First-principles data

r²SCAN+rVV10//rev-vdW-DF2 gives the reaction MoCpCl* → Mo(Cp)* + Cl* on Mo(110) (remark: this method puts whole depositions too far uphill) a reaction energy E<sub>rxn</sub>, non-interacting separate adsorbates of 0.05 eV. rev-vdW-DF2 gives the reaction CH2OH* → CH2* + OH* on Ru(0001) (remark: not checked against measurements) a reaction energy E<sub>rxn</sub>, non-interacting separate adsorbates of -0.90 eV.